- (101)-oriented α-cristobalite SiO2 with a single-silanol surface concentration of 4.9 × 10¹⁴ cm⁻², N atom (in C4H11N2, which has no bond to the surface; bonded to H and 2 C; donating an H bond to O; N-C 1.32 to 1.45 Å) of reacted N,N'-dimethylacetamidine (turned into C4H11N2 (with H from the slab, with no bond to the surface)), coverage 0.61 per nm²: HSE06 ΔSCF on r2SCAN+rVV10 geometries (remark: its lab check passed, but had no case like this; other products may be lower) N 1s core-electron binding energy (CEBE) from the adsorbate-free substrate's vacuum level on a scale anchored to one measured line 406.38 eV